DFT results

formula & symmetry & functional & result \\
\hline
GeIrTe & P2$_1$/c, monoclinic & r2SCAN & elastic constant (C11) 235 GPa; elastic constant (C12) 69.8 GPa; elastic constant (C13) 72.8 GPa; elastic constant (C22) 305 GPa; elastic constant (C23) 70.3 GPa; elastic constant (C33) 248 GPa \\
CdBaK$_2$As$_2$ & Pmc2$_1$, orthorhombic & r2SCAN with spin–orbit coupling & valence spin splitting 50 meV; valence spin splitting coefficient α 0.60 eV Å; conduction spin splitting 0.00 meV; conduction spin splitting coefficient α 0.13 eV Å \\
Cr$_4$GeSe$_8$ & R-3m, rhombohedral & r2SCAN & elastic constant (C11) 95.8 GPa; elastic constant (C12) 28.6 GPa; elastic constant (C13) 29.2 GPa; elastic constant (C33) 48.3 GPa; elastic constant (C44) 25.6 GPa; elastic constant (C14) -7.2 GPa \\
GaPdMg & Pnma, orthorhombic & r2SCAN & states at the Fermi level per eV per atom of its element (Pd 4d) 0.15; states at the Fermi level per eV per atom of its element (Ga 4s) 0.064; states at the Fermi level per eV per atom of its element (Ga 4p) 0.44 \\
SrZrSb & P4/nmm & r2SCAN+rVV10 & nearest neighbours (Zr–Sb) 3.06 Å; nearest neighbours (Sr–Sb) 3.29 Å \\
GaZnZrSc & F-43m, cubic & r2SCAN & mean Bader charge (Sc) 1.39 e; mean Bader charge (Zr) 1.01 e; mean Bader charge (Zn) -1.00 e; mean Bader charge (Ga) -1.40 e \\
MoCdPoO$_6$ & P-42$_1$m, tetragonal & HSE06 & computed least direct gap 4.32 eV; computed band gap with spin-orbit coupling 3.97 eV; computed least direct gap with spin-orbit coupling 4.16 eV \\
AuCu$_4$Sc$_5$ & P4/mmm, tetragonal & r2SCAN & bulk modulus 100 GPa \\